{"compound": "an O vacancy near the interface of amorphous La2O3 on amorphous HfO2", "system": "5.4 Å into the amorphous HfO2 from interface 1, at a site bonded to 3 Hf", "method": "HSE06", "remark": "one site in one model; a metastable level; not converged with the cell's size; this method missed its lab check; includes rebonding", "unrelaxed trap level (+1 → 0, initial-state geometry) above the valence band top of amorphous La₂O₃ [eV]": 4.73, "E(q = 0, geometry of q = +1) − E(q = 0, relaxed geometry) [eV]": 1.15, "unrelaxed trap level (0 → +1, initial-state geometry) above the valence band top of amorphous La₂O₃ [eV]": 2.32, "E(q = +1, geometry of q = 0) − E(q = +1, relaxed geometry) [eV]": 1.25, "total mass-weighted displacement, +1/0 [amu^½ Å]": 11.3}